Computed values

With ωB97X-D3(BJ), we obtain for the gas-phase reaction Mo(OH)₂Cl₂ + H₂O → Mo(OH)₃Cl + HCl a length of the reacting Mo–Cl bond in the first reactant of 2.26 Å, a Mayer bond order of the first reactant's reacting molybdenum–chlorine bond of 1.01, a Hirshfeld partial charge on the Mo atom of the first reactant of 0.76 e, a bond distance d(H–O) (reactant 2, reacting bond) of 0.96 Å and a Mayer bond order of the reacting H-O bond in the second reactant of 1.00.